Crystal, Symmetry, System, Theory, Result
Mn₃Ru₃BAs₂, "P6̄2m, #189", transition: Curie, "PBE linear response, mean field", T_C^MFA (linear response) 640 K
KNa₅O₃, "P2₁/m, #11", -, GGA-PBE, elastic shear modulus 18 GPa; elastic modulus 43 GPa
Ca5Mn4O11, P-1, -, "the learned potential PET-OMATPES, at its own relaxed structure and not DFT's", volume after relaxation with a machine-learning potential only 12.85 Å3/atom; formation energy after relaxation with a machine-learned potential only -2.546 eV atom⁻¹; energy above the hull after geometry optimization with a machine-learning force field alone 169 meV/atom
CuSe2Cl, P21, -, r2SCAN+rVV10, atomic volume 24.4 Å3/atom